Computed values

| Formula | System | Theory | Remark | Adsorption energy (negative values indicate binding) [eV] | Formation energy referenced to gas-phase CH<sub>4</sub> and H<sub>2</sub> [eV] |
|---|---|---|---|---|---|
| dmbd adsorbed on Ru(10-15) | dmbd: 2,3-dimethylbutadiene | r2SCAN+rVV10//rev-vdW-DF2 | the same calculation in rev-vdW-DF2 missed its lab check | -3.59 | 2.93 |